Formula  Case  Method  Average N–In bond length over 3 bonds to the defect N [Å]
bixbyite In2O3  N_O defect, defect charge 0, C1 point symmetry  HSE06 at r2SCAN's lattice  2.168